According to r²SCAN, calcium on the copper site (CaCu) (site 1 of 2) in kesterite Cu$_{2}$ZnSnSe$_{4}$ (substituted fraction x = 1/10) has a calculated E$_{gap}$ (HOMO-LUMO) of 0.000 eV.

According to HSE06, nickel on the mercury site in stannite-type Cu₂HgSnTe₄ (substituted fraction x = 1/4) has a calculated E$_{gap}$ (HOMO-LUMO) of 0.000 eV.

According to GGA-PBEsol, antimony on the sulfur site (SbS) (next to 3 Cd and 1 Hg) in Cd$_{5}$HgS$_{2}$Se$_{4}$ (P3, trigonal) (doped with 16.7% antimony) has a calculated E$_{gap}$ (HOMO-LUMO) of 0.000 eV.

According to HSE06, cobalt on the germanium site (CoGe) in CdGeP$_{2}$ chalcopyrite (substituted fraction x = 1/8) has a calculated E$_{gap}$ (HOMO-LUMO) of 0.000 eV, a cell spin magnetic moment of 1 μ_B and a highest spin magnetic moment among all atomic sites of 1.590 μ_B.